First-principles data

| formula | space group | method | mixing energy relative to CdAl2O4 and MgAl2O4 in the Fd-3m structure [meV per atom] |
|---|---|---|---|
| cubic ordered Mg0.5Cd0.5Al2O4 | F-43m, cubic | RPA@r2SCAN | 21.40 |